Calculated properties

We ran r²SCAN+rVV10 on TaCO4 (space group R-3) and found that its atomic volume is 15 Å3/atom.
We ran r2SCAN meta-GGA on Zn3In2O4 (space group R-3m) and found that its atomic volume is 14 Å3/atom.
We ran r2SCAN meta-GGA on TiCoRhIn (space group F-43m) and found that its shear elastic modulus is 72 GPa and its Young's modulus is 190 GPa.
When a PbGe2O6(011) slab (space group P2_12_12) is calculated with r2SCAN meta-GGA, the ionization energy is 7.4 eV.
We ran r2SCAN meta-GGA on Bi3ScO6 (space group R-3) and found that its shear elastic modulus is 36 GPa and its Young's modulus is 92 GPa.
When La2PrScSe6 (space group P21/c) (no spin) is calculated with r2SCAN meta-GGA, the ρ_calc is 5.49 g/cm³.
When Zn2(CO3)S (space group P2) is calculated with r²SCAN+rVV10, the ρ_calc is 4.37 g/cm³, the energy above the convex hull of competing phases is 37 meV/atom and the cohesive energy E_c is 4.64 eV per atom.
We ran r2SCAN meta-GGA on CaSn(CO3)2 (space group P21) and found that its ρ_calc is 3.67 g/cm³ and its cohesive energy E_c is 5.64 eV per atom.
When NiFe10O16 (space group C2221) is calculated with r²SCAN+U, the magnetic moment per atom is 0.4 μB/atom.
We ran r²SCAN+rVV10 on BaZnSi3 (space group Pnma) and found that its compression modulus is 67 GPa.
We ran r2SCAN meta-GGA on La2FeSn4 (space group Amm2) and found that its atomic volume is 27 Å3/atom.
When LaMg2GaO5 (space group Cmcm) is calculated with r2SCAN meta-GGA, the ρ_calc is 5.39 g/cm³, the energy above the convex hull of competing phases is 146 meV/atom and the cohesive energy E_c is 5.53 eV per atom.
We ran r2SCAN meta-GGA on Al2SnSi2 (space group Amm2) and found that its atomic volume is 21 Å3/atom.
When BaY3InSi2 (space group Pnma) is calculated with r2SCAN meta-GGA, the enthalpy of formation is -0.6 eV per atom.
We ran HSE06 hybrid DFT on CrVO4-type aluminium orthophosphate and found that its computed lowest direct bandgap is 7.37 eV.
When Fr4MnCl6 (space group I4/mmm) is calculated with r²SCAN+U+rVV10, the compression modulus is 20 GPa.